Within PBEsol at r2SCAN's lattice, Si on La's site next to interstitial H in hexagonal La2O3 in P-3m1 (charge -2, C1 symmetry) (remark: the structure may be metastable in r2SCAN) is found to have a ⟨d(H–La)⟩ over 2 La neighbors of the defect H of 2.495 Å and a ⟨d(Si–O)⟩ over 2 O neighbors of the defect Si of 1.736 Å.